Calculated properties

Formula  Symmetry  System  Functional  Result
ZnSb2O4  P42/mbc  -  DFT (r2SCAN)  rms vibrational amplitude of zinc along a single axis at T = 0 K 0.044 Å; rms vibrational amplitude of antimony along a single axis at T = 0 K 0.038 Å; rms vibrational amplitude of oxygen along a single axis at T = 0 K 0.062 Å
nickel ruthenium selenide (NiRuSe4)  P21/c  at 300 K  DFT (r2SCAN)  a-axis phonon thermal conductivity κph 9.3 W m⁻¹ K⁻¹; lattice thermal conductivity along [010] 11 W m⁻¹ K⁻¹; LTC along the c-axis 11 W m⁻¹ K⁻¹